Calculated properties

Compound, Symmetry, Case, Theory, Result
Li4Bi3, Pmmm, -, vdW-DF3-opt2, heat of formation -0.43 eV/atom
SrZn2Sb2, Pnma, (001) surface, r2SCAN+rVV10, γ_surf 0.61 J m⁻²